Simulation summary

Q: What does DFT (PBEsol) give for Ca3SnTi2O9 in Cmmm?
A: The volume per atom is 11.9 Å³ per atom.

Task: estimate the r2SCAN+D3(BJ) result for Mg2SSe in #156 (+2% uniaxial strain along [0001]).
Answer: calculated bandgap 3.47 eV

Task: estimate the DFT (PBE) result for CsRb in #123.
Answer: volume per atom 101.8 Å³ per atom

Q: What does AM05 give for AlBiSc2O6 in #155?
A: The hole effective mass (harmonic mean over directions) is 3.679 m0.